First-principles data

NiSrGe3 in I4mm, no. 107; DFT-PBEsol; formation energy: -0.53 eV per atom
Al2In3AsSb4 in C2, no. 5; MACE-MPA-0+D3(BJ) (machine-learned potential); formation energy: -0.10 eV per atom
Pd2YGe2 in P4/nmm, no. 129; DFT-r2SCAN; formation energy: -0.81 eV per atom
TaW2Se4Te2 in P3m1, no. 156; DFT (LDA) (remark: doubtful: it includes the strain energy of another functional's geometry); formation energy: -0.45 eV per atom
RhCoF6 in R-3, no. 148; DFT-r2SCAN; formation energy: -1.99 eV per atom
AgBaAsS4 in I-4, no. 82; DFT-HSE06; formation energy: -0.74 eV per atom
GaZr4SiC2 in P-6m2, no. 187; BEEF-vdW (remark: doubtful: it includes the strain energy of another functional's geometry); formation energy: -0.78 eV per atom
Pb2SnCd3As3Sb3 in Cm, no. 8; optB88-vdW (remark: doubtful: it includes the strain energy of another functional's geometry); formation energy: 0.04 eV per atom
Ru2BC3 in Fmm2; DFT-r2SCAN; formation energy: 0.36 eV per atom
Sn2HgNa6 in C2/m, no. 12; MACE-MPA-0 (machine-learned potential) (remark: doubtful: it relaxed to a cell whose proportions differ from the given one's by over 8%); formation energy: -0.20 eV per atom
Ti7HfB4N4 in Cm, no. 8; DFT-r2SCAN; formation energy: -1.46 eV per atom
Cu5S in C2/m, no. 12; DFT-PBEsol; formation energy: 0.07 eV per atom